Simulation summary

Within DFT-r2SCAN, silicon monoarsenide (I4mm, #107) is found to have a ρ(300 K) of 6 uOhm cm.
Ti6ZnSi (Pm-3, #200) was studied in DFT-r2SCAN, where its ρ(300 K) equals 85 uOhm cm.